Q: What does r2SCAN+rVV10 give for the reaction N-H* + Cu(dmap)2 → N-Cu(dmap)* + Hdmap (Cu(dmap)2 = bis(1-dimethylamino-2-propoxo)copper) on amorphous Si3N4 with 4.3 NH2 and 4.3 NH per nm² (2.33 nm² cell) (remark: its edge-sharing tetrahedra may be unusually reactive; one patch of a glass that a learned potential made; the slab has a lower form)?
A: The length of the new Cu-N bond in the product is 1.88 Å.